First-principles data

* NiYSi (P63/mmc): r2SCAN average volume per atom 18.1 Å3/atom
* Li3AlSb2 (Cmce): r2SCAN+rVV10 average volume per atom 22.4 Å3/atom
* RuTaO5 (P2/c): r2SCAN max. atomic moment 1.06 Bohr magnetons, magnetisation μ0M 0.00 T, ferromagnetic stabilization energy relative to the lowest competing magnetic order -165 meV per magnetic atom
* Ni11Mg6CuO18 (P-1): r2SCAN+U average volume per atom 9.2 Å3/atom